Simulation summary

1. Si₀.₅Ge₀.₅(100) surface with OH bound to the Si atom and H to the Ge atom of each dimer, on alternating sides of the row, surface Ge atom (bonded to H, 2 Ge and Si; 1.5 Å below the surface's top heavy atom): r2SCAN+rVV10 (remark: one random arrangement of the alloy) interatomic distance between bonded Ge and H atoms 1.54 Å, shortest Ge–Ge bond 2.44 Å, length of the longest germanium–germanium bond 2.45 Å, interatomic distance between bonded Ge and Si atoms 2.46 Å